Calculated properties

Crystal  Space group  System  Functional  Remark  Formation enthalpy [eV]
AuBiNi  F$\bar{4}$3m  $\mathrm{Au_{Bi}}^{0}$, relative to the pure elements, supercell of 24 atoms  LDA  -  1.1
Ge$_2$Se$_{10}$Sn$_3$  P$\bar{1}$  $\mathrm{Sn_{i}}^{0}$, relative to the pure elements, supercell of 30 atoms  LDA  doubtful: it includes the strain energy of another functional's geometry  -1.0
PdPtSi  Pnma  $\mathrm{V_{Pd}}^{0}$, relative to the pure elements, supercell of 24 atoms  r2SCAN+SOC  doubtful: it includes the strain energy of another functional's geometry  1.3
CuIr$_2$Ta  P4/mmm  $\mathrm{Ta_{Cu}}^{0}$, relative to the pure elements, supercell of 32 atoms  r2SCAN  -  0.0
LaRh2P2  P3221  neutral La-on-Rh antisite (site 2 of 2), 30-atom cell, from the pure elements  MACE-MPA-0 (machine-learned potential)  -  2.2
CaGaPt  P$\bar{6}$m2  $\mathrm{V_{Pt}}^{0}$, relative to the pure elements, supercell of 36 atoms  r2SCAN+SOC  doubtful: it includes the strain energy of another functional's geometry  2.1
P$_3$Pd$_4$SbSr$_2$  P$\bar{4}$m2  $\mathrm{V_{Pd}}^{0}$ (site 3 of 3), relative to the pure elements, supercell of 30 atoms  vdW-DF2  doubtful: it includes the strain energy of another functional's geometry  0.0
HfZn$_3$Zr$_{12}$  P4/mmm  $\mathrm{Zr_{Zn}}^{0}$ (site 1 of 2), relative to the pure elements, supercell of 32 atoms  PBEsol  -  1.5
Cr$_3$InTe$_8$V  R3m  $\mathrm{Va_{Te}}^{0}$ (next to 2 Cr, 1 In and 1 V), relative to the pure elements, supercell of 26 atoms  r2SCAN+rVV10  doubtful: it includes the strain energy of another functional's geometry  1.9
AuCrSe$_4$  P2/m  $\mathrm{V_{Au}}^{0}$, relative to the pure elements, supercell of 24 atoms  WC  doubtful: it includes the strain energy of another functional's geometry  1.5
Pt$_5$SbSr  P$\bar{1}$  $\mathrm{Pt_{Sb}}^{0}$, relative to the pure elements, supercell of 42 atoms  WC  doubtful: it includes the strain energy of another functional's geometry  2.1
Ti6Ir7Al16  Fm-3m  neutral Ti vacancy, 29-atom cell, from the pure elements  MACE-MPA-0 (machine-learned potential)  -  2.1
PSnTe$_2$Y$_4$  P2/m  $\mathrm{P_{Te}}^{0}$ (site 2 of 2), relative to the pure elements, supercell of 32 atoms  HSE06  doubtful: it includes the strain energy of another functional's geometry  -0.1
Ba$_4$BiP  P4/mmm  $\mathrm{V_{Bi}}^{0}$, relative to the pure elements, supercell of 24 atoms  WC  doubtful: it includes the strain energy of another functional's geometry  4.5
In$_4$S$_3$Se$_3$  Cm  $\mathrm{V_{In}}^{0}$ (site 4 of 4), relative to the pure elements, supercell of 30 atoms  PET-OMat-S (machine-learned potential)  -  3.2
Ba$_2$CuGeSi$_2$  Fmmm  $\mathrm{Cu_{Si}}^{0}$, relative to the pure elements, supercell of 24 atoms  HSE06  doubtful: it includes the strain energy of another functional's geometry  1.5